Computed values

C$_{24}$H$_{22}$N$_{2}$O$_{4}$ in P$\bar{1}$, at 1.5 GPa by HSE06+D3(BJ) -> calculated bandgap 2.22 eV
GaSeS in P1 by r2SCAN -> bulk modulus B$_{0}$ 24 GPa
Be$_{2}$Cd$_{3}$STe$_{4}$ in Cm, +3% [010]/[100] shear strain by HISS -> electron effective mass m* 0.18 m_0
orthorhombic InLaO$_{3}$ in Pnma, (001) in-plane biaxial strain of +1.2% by r2SCAN -> distance from La to its farthest first-shell neighbor 2.989 Å, strain perpendicular to the (001) plane -1.205 %